Formula; System; Theory; Remark; Result
bare TiN(100) slab; "WCl5 adsorbed on a full inhibitor layer of acetic acid (bound by AcOH → C2H3O2* + ½ H2; 5.6 per nm²), 1.78 nm² slab cell, gas phase at 10 Pa"; transition-state theory on optB88-vdW//r²SCAN+rVV10; "not checked against measurements; each molecule is taken to wait as the bound ion; the adsorbed precursor is ionized, so this holds only at about one per cell; with estimated vibrations"; log10 θeq of the intact molecule at 400 °C, neglecting reactions -4.0
amorphous SiO2 with 4.1 OH per nm²; "bis(ethylcyclopentadienyl)ruthenium adsorbed on a full inhibitor layer of 2,2,6,6-tetramethyl-3,5-heptanedione (enol) (bound by Hthd + OH* → C11H19O2* + H2O; 1.4 per nm²), less one molecule per cell,, 1.45 nm² cell, gas at 10 Pa"; transition-state theory on HSE06-D3(BJ)//r²SCAN+rVV10; "not checked against measurements; one patch of a glass that a learned potential made; the slab has a lower form; with estimated vibrations"; log10 θeq of the intact molecule at 250 °C, neglecting reactions -4.8
bare tungsten(110); "Mo(CO)6 adsorbed on a full inhibitor layer of hexanethiol (bound by HexSH → C6H13S* + ½ H2; 6.1 per nm²), 1.48 nm² slab cell, gas phase at 10 Pa"; transition-state theory on optB88-vdW//r²SCAN+rVV10; "not checked against measurements; with estimated vibrations"; log10 θeq of the intact molecule at 250 °C, neglecting reactions -10.1
a-HfO2 (6.7 OH/nm²); 1-hexene adsorbed, 1.19 nm² slab cell, gas phase at 10 Pa; transition-state theory on r²SCAN+rVV10; "not checked against measurements; one patch of a glass that a learned potential made"; log10 θeq of the intact molecule at 250 °C, neglecting reactions -5.1